First-principles data

NiHf2S4 [Cm] by r²SCAN => net magnetic moment 0.00 μB/atom
Cs2HgCdBr6 [Fm-3m] by r²SCAN => net magnetic moment 0.00 μB/atom